Crystal, Symmetry, System, Theory, Computed width of the largest electronic gap close to E_F [eV], Computed E_gap (HOMO-LUMO) [eV]
monoclinic Cd₅ZnSe₄Te₂, #8, "neutral Se-site vacancy (VSe) (site 1 of 4), 36-atom supercell", HSE06, 1.777, 1.777